Calculated properties

Calculations on the reaction Hf(SCH3)3* + CH3SH(g) → Hf(SCH3)4* + H* (on O) at a top Hf atom (originally bonded to 6 O) on bare (-111) surface of monoclinic HfO2 (1.31 nm² cell) with RPBE//r²SCAN+rVV10 (remark: not checked against measurements; a state may be metastable; the last uptake includes an O atom's return to its site) yield a reaction energy of ligand uptake of -1.06 eV. Calculations on the reaction AlI2* + F* + HI(g) → AlI3* + HF(g) at a top Al atom (originally bonded to 2 O and 2 F) on a-Al2O3 with an areal fluorine density of 7.2×10¹⁴ cm⁻² (1.11 nm² cell) with RPBE//r²SCAN+rVV10 (remark: not checked against measurements; a state may be metastable; one patch of a glass that a learned potential made; the surface is metastable, as it has a lower form) yield a reaction energy of ligand uptake of 1.30 eV. Calculations on the reaction Al* + F* + HCl(g) → AlCl* + HF(g) at a top Al atom (originally bonded to 5 F) on α-AlF3, (11-20) surface (1.39 nm² cell) with r²SCAN+rVV10 (remark: not checked against measurements) yield a reaction energy of ligand uptake of 0.27 eV.